Computed values

Br12LiMn3Rb4 [Im-3m, cubic] was studied in r2SCAN+U+rVV10, where its Vzz(Rb) equals -0.60 ×10²¹ V/m², its EFG asymmetry parameter η at the Rb site equals 0.00, its magnitude of CQ(Rb) equals 1.93 MHz, its highest-frequency Rb NQR line equals 0.963 MHz, its Vzz(Li) equals 0.00 ×10²¹ V/m² and its Vzz(Mn) equals -2.69 ×10²¹ V/m². Within r2SCAN, Au5Cu6Zn [Immm, orthorhombic] is found to have an interband imaginary permittivity ε″ at 0.5 eV of 54, an interband imaginary permittivity ε″ at 0.75 eV of 21, an interband imaginary permittivity ε″ at 1 eV of 8.8, an interband imaginary permittivity ε″ at 1.25 eV of 4.4, an interband imaginary permittivity ε″ at 1.5 eV of 2.6 and an interband imaginary permittivity ε″ at 2 eV of 5.4. Ca3O6Ta [R-3, rhombohedral] was studied in r2SCAN, where its volume equals 14.3 Å^3/atom. Within r2SCAN, K6O4Sr [P6_3mc, hexagonal] is found to have a basal-plane hole effective mass of 17 m_e. Within r2SCAN+rVV10, AgCl2I [C2/m, monoclinic] is found to have a Vzz(Cl) of 17.5 ×10²¹ V/m², an EFG asymmetry parameter η at the Cl site of 0.08, a magnitude of CQ(Cl) of 34.6 MHz and a highest-frequency Cl NQR line of 17.3 MHz. Li3Ag4Zn2 [P-3m1] was studied in r2SCAN, where its worst-axis resistivity scaling figure of merit ρ0 × λ equals 14.0 ×10⁻¹⁶ Ω m². Within r2SCAN+rVV10, PbSe3 [Pnma, orthorhombic] is found to have a mean Bader basin volume V_Bader of Pb of 25.6 Å^3 and a mean Bader basin volume V_Bader of Se of 29.4 Å^3. InMgPd2 [Cmcm, orthorhombic] was studied in r2SCAN, where its C44 equals 13.1 GPa, its C55 equals 65.3 GPa and its C66 equals 66.9 GPa.